Computed values

[DFT-HSE06] ZrRuCl6 (P31m): calculated minimum direct energy gap = 3.084 eV
[DFT-HSE06] ordered ZnS0.5Te0.5 (#156), +2% uniaxial strain along [11-20]: calculated minimum direct energy gap = 1.252 eV, elastic strain energy = 2.151 meV atom⁻¹, uniaxial stress (+ tensile, − compressive) = 1.399 GPa
[HSE06+D3(BJ)] rhombohedral Sb2Te3, +3.6% shear strain between [1-100] and [11-20] (remark: doubtful: the gap is so narrow that the bands may be crossed or inverted): calculated minimum direct energy gap = 0.111 eV
[DD-r2SCANH] GeTiO4 (#9): calculated minimum direct energy gap = 8.574 eV